First-principles data

[DFT-PBEsol] Sn2Si3C2Ge3 in C2: density of electronic states g(E) within roughly 0.4 eV on either side of the Fermi level = 0.125 states/eV per atom